First-principles data

* atomic Si adsorbed on Ir(111): rev-vdW-DF2 d_min(Si–Ir), adsorbate Si to surface Ir 2.36 Å